Simulation summary

## NdCuAl in P-62m
r2SCAN results
principal component of the electric field gradient at the aluminum site: 0.63 ×10²¹ V/m²
EFG asymmetry parameter η at the Al site: 0.28
magnitude of the Al quadrupole coupling constant: 2.22 MHz
highest pure quadrupole resonance frequency of aluminum: 0.656 MHz

## Sr3InGaSn2 in Imm2
r2SCAN results
principal component of the electric field gradient at the indium site: -5.78 ×10²¹ V/m²
EFG asymmetry parameter η at the In site: 0.27
magnitude of the In quadrupole coupling constant: 108 MHz
highest pure quadrupole resonance frequency of indium: 17.9 MHz
principal component of the electric field gradient at the gallium site: -2.38 ×10²¹ V/m²
EFG asymmetry parameter η at the Ga site: 0.09

## TlCaUCl6 in P-31c
r2SCAN+U results
principal component of the electric field gradient at the chlorine site: -3.47 ×10²¹ V/m²
EFG asymmetry parameter η at the Cl site: 0.31
magnitude of the Cl quadrupole coupling constant: 6.85 MHz
highest pure quadrupole resonance frequency of chlorine: 3.48 MHz

## CaYPt2P2 in P-3m1
r2SCAN results
principal component of the electric field gradient at the calcium site: -0.64 ×10²¹ V/m²
EFG asymmetry parameter η at the Ca site: 0.00
magnitude of the Ca quadrupole coupling constant: 0.633 MHz
highest pure quadrupole resonance frequency of calcium: 0.136 MHz
principal component of the electric field gradient at the yttrium site: -1.08 ×10²¹ V/m²
EFG asymmetry parameter η at the Y site: 0.00